First-principles data

| compound | system | theory | remark | common logarithm of the reaction rate in s⁻¹ per open site under 1 Torr of reactant gas at 100 °C | common logarithm of the reaction rate in s⁻¹ per open site under 1 Torr of reactant gas at 200 °C | common logarithm of the reaction rate in s⁻¹ per open site under 1 Torr of reactant gas at 300 °C | common logarithm of the reaction rate in s⁻¹ per open site under 1 Torr of reactant gas at 400 °C | log_10 k(100 °C) for barrier crossing by the adsorbed reactant (k in s⁻¹) | log_10 k(200 °C) for barrier crossing by the adsorbed reactant (k in s⁻¹) |
|---|---|---|---|---|---|---|---|---|---|
| (101) face of α-cristobalite (SiO2) bearing 4.9 single silanols (≡Si–OH) per square nanometre | reaction O-Si(SiCl3)Cl2* + H2O → O-SiCl2(OH)* + SiHCl3 (co-reactant's ligand exchange; following O-H* + Si2Cl6 → O-Si(SiCl3)Cl2* + HCl; the grafted Si is bonded to one O of the surface; SiCl3 = trichlorosilyl), simulation cell of area 1.63 nm² | transition-state theory on RPBE//r2SCAN+rVV10 | r2SCAN+rVV10 missed its lab check on barriers; a higher saddle may lie on the way; other bonds change too | -19.3 | -14.9 | -12.0 | -9.9 | -13.3 | -7.9 |